{"formula": "Ti3Ni3Ge2Si", "sg": "Imm2", "xc": "SevenNet-l3i5 (machine-learned potential)", "E_f [eV/atom]": -0.73}
{"formula": "B19 WIr", "xc": "PET-OMat-S (machine-learned potential)", "E_f [eV/atom]": -0.30}
{"formula": "TiCo4Ni", "sg": "F-43m", "xc": "mBEEF", "remark": "doubtful", "E_f [eV/atom]": -0.15}
{"formula": "AgBa2Fe2N3", "sg": "Cc", "xc": "r2SCAN", "E_f [eV/atom]": -0.54}
{"formula": "B5N2P2Sb", "sg": "R3m", "xc": "mBEEF", "remark": "doubtful: it includes the strain energy of another functional's geometry", "E_f [eV/atom]": 0.16}
{"formula": "TaNbRh6", "sg": "P4/mmm", "xc": "PET-OMAD-S (machine-learned potential)", "E_f [eV/atom]": -0.59}
{"formula": "Au2AlGaSe4", "sg": "I-4", "xc": "r2SCAN", "E_f [eV/atom]": -0.47}
{"formula": "beta-dimagnesium silicide", "measured": "formation enthalpy -63.59 kJ/mol (cubic)", "xc": "PBEsol", "E_f [eV/atom]": -0.16}
{"formula": "CoMoSe4", "sg": "P2/c", "xc": "r2SCAN", "E_f [eV/atom]": -0.32}
{"formula": "TiFePtNi", "sg": "P4mm", "xc": "r2SCAN", "E_f [eV/atom]": -0.44}
{"formula": "MoSn4", "sg": "I-42m", "xc": "r2SCAN", "E_f [eV/atom]": 0.20}
{"formula": "Ga2AlAs2P", "sg": "P3m1", "xc": "WC", "E_f [eV/atom]": -0.37}